Simulation summary

compound	system	theory	remark	quadrupole coupling C_Q of ¹⁷O [MHz]
amorphous form of InGaZnO4	O atom (bonded to 1 In, 1 Ga and 2 Zn at 1.87 to 2.15 Å), non-defective cell, melt-quench realization 3	LAK on r2SCAN geometries	such values missed their lab check; a learned potential made the glass	-1.41